Calculated properties

When the reaction Hf(NMe2)4 → Hf(NMe2)3* + NMe2* (Hf(NMe2)4 = tetrakis(dimethylamido)hafnium) at a full inhibitor layer of ethanol (bound by EtOH + OH* → C2H5O* + H2O; 5.6 per nm²) on Cu2O(100) surface bearing 5.6 bridging OH groups per nm², representing the native oxide of copper (lateral cell area 1.43 nm², under 10 Pa of gas) is calculated with transition-state theory on optB88-vdW//r2SCAN+rVV10 (remark: not checked against measurements; a surface atom is drawn up, over an unknown barrier; from a constrained structure, not a true saddle; with estimated vibrations), the log10 of the rate constant of the reaction from the adsorbed state in s⁻¹ (250 °C) is -32.0.
When the reaction [C4H8O]* + Mo(CO)6 → [C4H8O]Mo(CO)5* + CO at a full inhibitor layer of butanal (bound by butanal → C4H8O*; 0.9 per nm²) on amorphous Si3N4 with surface densities of 4.3 NH2 and 4.3 NH per nm² (lateral cell area 1.16 nm², under 10 Pa of gas) is calculated with transition-state theory on rev-vdW-DF2//r2SCAN+rVV10 (remark: not checked against measurements; a higher saddle may lie on the way; from a constrained structure, not a true saddle; its edge-sharing tetrahedra may be unusually reactive; one patch of a glass that a learned potential made; the slab has a lower form; with estimated vibrations), the log10 of the rate constant of the reaction from the adsorbed state in s⁻¹ (250 °C) is -11.1.
When the reaction [C2H3O]* + Ru(EtCp)2 → EtCp* + [C2H3O]Ru(EtCp)* (Ru(EtCp)2 = bis(ethylcyclopentadienyl)ruthenium) at a full inhibitor layer of acetic acid (bound by AcOH → C2H3O* + O* + ½ H2; 3.9 per nm²) on bare molybdenum(110) (lateral cell area 1.54 nm², under 10 Pa of gas) is calculated with transition-state theory on rev-vdW-DF2//r2SCAN+rVV10 (remark: not checked against measurements; an unconfirmed saddle; its electronic state is in doubt; with estimated vibrations), the log10 of the rate constant of the reaction from the adsorbed state in s⁻¹ (250 °C) is -15.6.
When the reaction O-[C5H13O2Si]* + Hf(OtBu)4 → O-Hf(OtBu)3* + [C5H13O2Si]OtBu* (Hf(OtBu)4 = tetrakis(tert-butoxo)hafnium) at a full inhibitor layer of trimethoxy(propyl)silane (bound by Si(nPr)(OMe)3 + H* → SiC5H13O2* + CH4O; 2.5 per nm²), less one molecule per cell, on a-HfO2 with a surface OH coverage of 6.7 per nm² (lateral cell area 1.19 nm², under 10 Pa of gas) is calculated with transition-state theory on ωB97M-V//r2SCAN+rVV10 (remark: not checked against measurements; an unconfirmed saddle; crowded by its periodic images; one patch of a glass that a learned potential made; with estimated vibrations), the log10 of the rate constant of the reaction from the adsorbed state in s⁻¹ (250 °C) is -4.2.
When the reaction WCl5 → WCl4* + Cl* at a full inhibitor layer of acetic acid (bound by AcOH → C2H3O2* + ½ H2; 7.4 per nm²), less one molecule per cell, on bare tungsten(110) (lateral cell area 1.48 nm², under 10 Pa of gas) is calculated with transition-state theory on rev-vdW-DF2//r2SCAN+rVV10 (remark: not checked against measurements; each molecule is taken to wait as the bound ion; the adsorbed precursor is ionized, so this holds only at about one per cell; the inhibitors move aside, over an unknown barrier; with estimated vibrations), the log10 of the rate constant of the reaction from the adsorbed state in s⁻¹ (400 °C) is -3.2.
We ran transition-state theory on rev-vdW-DF2//r2SCAN+rVV10 on the reaction [C2H5O]* + HfCl4 → Cl* + [C2H5O]HfCl3 at a full inhibitor layer of ethanol (bound by EtOH + OH* → C2H5O* + H2O; 5.4 per nm²), less one molecule per cell, on amorphous Al2O3 with 7.2 OH per nm² (1.11 nm² cell, gas at 10 Pa) (remark: not checked against measurements; from a constrained structure, not a true saddle; one patch of a glass that a learned potential made; the products lie above the transition state; the slab has a lower form; with estimated vibrations) and found that its log10 of the rate constant of the reaction from the adsorbed state in s⁻¹ (250 °C) is 2.7.
We ran transition-state theory on optB88-vdW//r2SCAN+rVV10 on the reaction O-[C4H12NSi]* + Hf(NEtMe)4 → O-Hf(NEtMe)3* + [C4H12NSi]NEtMe (Hf(NEtMe)4 = tetrakis(ethylmethylamido)hafnium) at a full inhibitor layer of bis(dimethylamino)dimethylsilane (bound by SiMe2(NMe2)2 + H* → SiC4H12N* + C2H7N; 2.1 per nm²), less one molecule per cell, on a-SiO2 with a surface OH coverage of 4.1 per nm² (lateral cell area 1.45 nm², under 10 Pa of gas) (remark: not checked against measurements; one patch of a glass that a learned potential made; the reference layer relaxed to a lower form; the slab has a lower form; with estimated vibrations) and found that its log10 of the rate constant of the reaction from the adsorbed state in s⁻¹ (250 °C) is -6.4.
When the reaction [C6H4N3]* + Ru(tmm)(CO)3 → [C6H4N3]Ru(tmm)(CO)2* + CO (Ru(tmm)(CO)3 = tricarbonyl(trimethylenemethane)ruthenium) at a full inhibitor layer of benzotriazole (bound by benzotriazole → C6H4N3* + ½ H2; 4.7 per nm²) on bare Cu(111) (1.48 nm² cell, gas at 10 Pa) is calculated with transition-state theory on rev-vdW-DF2//r2SCAN+rVV10 (remark: not checked against measurements; from a constrained structure, not a true saddle; with estimated vibrations), the log10 of the rate constant of the reaction from the adsorbed state in s⁻¹ (250 °C) is -27.6.